{"compound": "amorphous SiO2 with 4.1 OH per nm²", "system": "HfCl4 adsorbed on a full inhibitor layer of (3-aminopropyl)triethoxysilane (bound by APTES + H* → SiC7H18NO2* + C2H6O; 1.4 per nm²), less one molecule per cell,, 1.45 nm² cell, gas at 10 Pa", "method": "transition-state theory on ωB97M-V//r2SCAN+rVV10", "remark": "not checked against measurements; one patch of a glass that a learned potential made; the slab has a lower form; with estimated vibrations", "log10 of the equilibrium fractional coverage of the molecular (non-dissociated) precursor state at 250 °C, ignoring its reactions": 0.0}